Computed values

compound, symmetry, case, method, remark, result, experimental value
GaAl3N4, Cc, -, r²SCAN, -, total energy with respect to the Pm-ordered phase -0.433 meV per atom, -
8H-zinc sulphide, P6_3mc, +3% [0001] uniaxial strain, r²SCAN, -, lowest optical-branch frequency at the BZ center (negative for an imaginary mode) 33.83 cm-1; average ε_∞ 5.438; polarization-averaged long-wavelength refractive index 2.332, "unstrained ZnS (phase not stated): electronic permittivity 5, refractive index 2.356 (Ag-activated)"
Ga2TeSe, R3m, P = 4 GPa, SevenNet-0+D3(BJ) (machine-learned potential), without LO-TO splitting, maximum zone-center phonon frequency (no LO-TO splitting) 304 cm-1, -
Sr2ZrSnO6, I4/m, -, MACE-MPA-0 (machine-learned potential), -, atomic volume 14 Å³ per atom, -
HfNbO4, R-3m, -2% biaxial strain in the (0001) plane, GGA-PBE, -, density of states N(E) averaged over approximately E_F ± 0.2 eV 0.828 states/eV per atom, -
BaCaZrNbO6, F-43m, -, GGA-PBE, doubtful: it includes the strain energy of another functional's geometry, enthalpy of formation -3.0 eV/atom, -
HZO, P-4m2, under +4.5% shear between [001] and [110], GGA-PBEsol, -, lowest optical-branch frequency at the BZ center (negative for an imaginary mode) 104.3 cm-1; average ε_∞ 5.347; polarization-averaged long-wavelength refractive index 2.312, -
Li2RhScO4, P-3m1, same cell size and shape as Li2RhAlO4, AM05, -, CBM effective mass 0.84 m_e, -